Simulation summary

Task: estimate the LAK on r²SCAN geometries result for a Zn atom (neighbours O at 1.83, 1.88 and 1.88 Å; nearest metal Zn at 2.95 Å; 2.43 Å from the defect) at an O vacancy (charge +2; the missing O was bonded to 2 In and 1 Zn; nearest metals Zn at 2.4 Å, Zn at 2.8 Å, In at 2.9 Å, Ga at 3.9 Å and Zn at 4.0 Å) in low-density a-InGaZnO₄ (ρ = 4.75 g/cm³) (remark: such values missed their lab check; a learned potential made the glass; includes a lasting rearrangement of the glass).
Answer: QCC C_Q for Zn-67 55.3 MHz and asymmetry ηQ of the quadrupole coupling tensor 0.32